First-principles data

Task: estimate the harmonic transition-state theory on RPBE//rev-vdW-DF2 result for the reaction ZrHF3* → ZrF3* + H* on Al-terminated D023-ZrAl3(110).
Answer: log10 of the forward rate constant in s⁻¹ at 200 °C 7.9, log10 of the forward rate constant in s⁻¹ at 300 °C 9.0, log10 of the forward rate constant in s⁻¹ at 400 °C 9.7 and log10 of the site-normalized backward rate constant in s⁻¹ at unit coverages, 300 °C 11.1

Q: What does HSE06+D3(BJ)//r2SCAN+rVV10 give for a single W adatom on hydroxylated monoclinic HfO2(-111), with 2.3 terminal OH and 2.3 bridging OH per nm² (without surface reaction) (remark: the same calculation in r2SCAN+rVV10 missed its lab check; rests on an intact structure that is metastable against reacting with the surface)?
A: The energy required to remove the adatom from the surface to vacuum as a free atom is 2.33 eV.

Task: estimate the DFT-PBEsol result for the band of the antisymmetric deformation of CH3 bonded to Ir (2 modes per cell) at the reacting site before the step Me* → CH2* + H* (earlier: Me is adsorbed alone) on clean Ir(111) surface (cell area 1.0 nm²) (remark: not checked against measurements).
Answer: out-of-plane IR intensity per cell 0.0 km/mol

Q: What does LAK on r2SCAN geometries give for an H atom (neighbours In at 1.85 Å (which has 4 O), In at 2.03 Å (5 O); nearest O at 2.43 and 2.44 Å) at an O vacancy holding one H (charge -1; as H on metal; the missing O was bonded to 4 In; nearest metals In at 1.8 Å, In at 1.9 Å, In at 2.1 Å, In at 2.8 Å and Ga at 3.7 Å) in amorphous In-Ga-Zn oxide (In:Ga:Zn = 5:1:3) (remark: such values missed their lab check, which had only other elements; a learned potential made the glass; it may ionize in a larger cell; metals trap two of the electrons, and in HSE06 such forms are almost never as stable as charge +1)?
A: The C_Q (e²qQ/h) of ²H is 0.047 MHz and the EFG asymmetry parameter η is 0.50.

Q: What does r2SCAN on r2SCAN+rVV10 geometries give for a C atom (in C11H20O2; bonded to 3 H and C; one of 6 alike) of reacted 2,2,6,6-tetramethyl-3,5-heptanedione (enol) (turned into C12H23O2 (with CH3 from the slab, on Si)) on amorphous SiO2 surface with OSiMe3 and OH densities of 2.1 and 2.1 nm⁻², respectively (adsorbed at a surface density of 0.69 × 10¹⁴ per cm²) (remark: one small patch, and a learned potential made the glass; the surface is metastable, as it has a lower form; other products may be lower)?
A: The ground-state q_Bader(C) is 0.17 e, the final-state Bader charge of C, including the core-hole charge is -1.09 e, the Bader electron gain ΔN of the adsorbate in response to core ionization (overestimates the transferred charge) is 0.10 and the highest minus lowest initial-state C 1s core-level shift (CLS) among like atoms is 0.23 eV.

Q: What does DFT-HSE06 give for N on O's site next to interstitial H in theta-Al2O3 [C2/m] (charge +1, spin 1/2, on the O site with 3 Al at a mean 1.79 Å, about C1 symmetry, nucleus: H with 1 O at 1.07 Å, part of the defect, 3.15 Å from the atom with the most spin) (remark: this charge is never the stable one)?
A: The ¹H Fermi contact coupling is 0.10 MHz, the axial component b of the ¹H hyperfine tensor (with A∥ = a + 2b) is 2.18 MHz and the spin-up minus spin-down electron count in the atom's Voronoi cell is 0.000 electrons.

Q: What does DD-RSH-CAM give for Rh at the Zn position in ordered Mg0.125Zn0.875Se [F-43m] (ordered alloy, Wyckoff position 4b, coordinated by 4 Se at an average distance of 2.47 Å) (remark: less sure for a partly filled d or f shell)?
A: The trap level E_t − E_v (+/0) is 0.28 eV, the trap depth E_c − E_t (+/0) is 2.92 eV, the trap level E_t − E_v (0/-) is 2.42 eV and the trap depth E_c − E_t (0/-) is 0.79 eV.

Q: What does one-shot HSE06 on r2SCAN+rVV10 orbitals and geometries give for a free-standing (001) film of 6 cation layers cut from antipolar orthorhombic (Pbca) ZrO2 (indexed on a 10.1 × 5.3 × 5.1 Å cell, with 2 × (O replaced by NH) on each face per 53 Å² cell) (remark: not checked against measurements; the bare film is only metastable)?
A: The energy per O-to-NH exchange on the clean film by reaction with NH3 and loss of H2O (products minus reactants) is 1.046 eV.

Q: What does DFT-r2SCAN give for an O atom (bonded to 2 Ga and 1 Zn; 2.80 Å from the defect) at an O vacancy (charge 0; the missing O was bonded to 3 Ga and 1 Zn; nearest metals Ga at 1.6 Å, Ga at 1.7 Å, Ga at 2.1 Å, Zn at 2.4 Å and Ga at 3.1 Å) in Ga-Zn-O in the amorphous phase (Ga:Zn at. ratio 1:2) (remark: such values missed their lab check; a learned potential made the glass)?
A: The ¹⁷O quadrupole coupling constant (C_Q) is 4.92 MHz and the EFG asymmetry parameter η is 0.40.

Q: What does harmonic transition-state theory on r2SCAN+rVV10//rev-vdW-DF2 give for H loss from Ti(CH3)Cl3* to form Ti(CH2)Cl3* and H* on the Si-terminated (111) facet of C54-type TiSi2 already bearing 10.3 Cl adatoms per nm² (surface cell area 1.36 nm²) (remark: the same calculation in rev-vdW-DF2 missed its lab check on clean surfaces' barriers; the surface itself rearranges; the layer rearranges into a lower form than its reference; it may split as it lands; the layer has a lower arrangement that the search missed; counts from the reactant's rearranged layer; the top may be too high, as its layer is in a higher form than the reactant's; may include a further rebuilding of the surface; may be too fast, as any rise to the separated fragments isn't counted)?
A: The log10 of the forward rate constant in s⁻¹ at 200 °C is -8.8, the log10 of the forward rate constant in s⁻¹ at 300 °C is -5.3 and the log10 of the forward rate constant in s⁻¹ at 400 °C is -2.8.

Q: What does DFT-HSE06 give for the complex of H with a Ge dangling bond (three Ge neighbors) in the vicinity of the Ge(001)/SiO2 interface (1.0 Å from interface 2 on the Ge side) (remark: one site in one model; shallow levels aren't counted; a lower structure may be missing)?
A: The stable charge q for E_V ≤ E_F ≤ E_C of Ge is 0.00 e.

Task: estimate the DFT-HSE06 result for a C adatom dangling bond above a second-layer C, backed by three Si, near the SiO2/4H-SiC interface on the polar faces (0.5 Å into the amorphous SiO2 from interface 1, the Si face, (0001), of 4H-SiC against SiO2, total charge 0, reaction: C• + H2 → C-H + H) (remark: one path at one site in one model; this method missed its lab check).
Answer: reaction energy from isolated reactants to isolated products -0.12 eV

Q: What does G0W0@ωB97X-D3(BJ)//ωB97X-D3(BJ) give for gaseous MoBr3 (name: molybdenum tribromide) (remark: not checked against measurements)?
A: The ionisation energy of occupied level 1, counted from the highest, degenerate levels grouped is 9.0 eV, the ionisation energy of occupied level 2, counted from the highest, degenerate levels grouped is 9.7 eV, the ionisation energy of occupied level 3, counted from the highest, degenerate levels grouped is 10.9 eV, the ionisation energy of occupied level 4, counted from the highest, degenerate levels grouped is 11.3 eV, the ionisation energy of occupied level 5, counted from the highest, degenerate levels grouped is 11.6 eV and the ionisation energy of occupied level 6, counted from the highest, degenerate levels grouped is 12.3 eV.

Task: estimate the LAK on r2SCAN geometries result for an In atom (bonded to 6 O at 2.09 to 2.62 Å) in In-Ga-O in the amorphous phase (In:Ga at. ratio 1:2) (pristine, quenched model 3) (remark: such values missed their lab check, which had only other elements; a learned potential made the glass).
Answer: QCC C_Q for In-115 268 MHz

Task: estimate the RPBE result for a lone Co adatom on the Ir-alloyed Cu(100) surface, with Ir in 25% of top-layer sites (remark: the same calculation in r2SCAN+rVV10 missed its lab check on metal adatoms; the adatom is partly embedded, or the surface buckles under it; the added element's arrangement is assumed).
Answer: E_ad, free-atom reference (negative for exothermic adsorption) -3.404 eV

Q: What does DFT-r2SCAN give for a Si-on-C antisite defect adjacent to a Si-on-C antisite defect in 4H-silicon carbide (4H structure, net charge 0, on one carbon site having 4 silicon atoms 1.89 Å away and another having 4 between 1.88 and 1.90 Å away) (remark: such values missed their lab check)?
A: The initial-state C 1s core-level shift (CLS) in binding energy vs. pristine bulk, mean over 2 atoms 3.5 Å from the defect centre is 0.06 eV, the initial-state C 1s core-level binding energy shift relative to the pristine crystal for an atom 3.9 Å from the defect center is 0.11 eV, the initial-state C 1s core-level shift (CLS) in binding energy vs. pristine bulk, mean over 3 atoms 4.1 Å from the defect centre is 0.01 eV, the initial-state C 1s core-level binding energy shift relative to the pristine crystal for an atom 4.2 Å from the defect center is 0.00 eV and the initial-state C 1s core-level binding energy shift relative to the pristine crystal for an atom 5.6 Å from the defect center is -0.16 eV.